Simulation summary

| Compound | System | Method | Remark | eQV_zz/h at the ⁷⁵As nucleus [MHz] | Local spin population from Voronoi analysis [electrons] |
|---|---|---|---|---|---|
| zinc-blende gallium arsenide | N-S pair (N(As)–S(As)), charge 0, spin 1/2, about Cs symmetry, nucleus: As with 4 Ga at 2.44 to 2.55 Å, 2.55 Å from the atom with the most spin, mean of 2 alike | DD-PBE0 on HSE06 geometries | this charge is never the stable one; probably depends on the cell's size | 29.8 | 0.046 |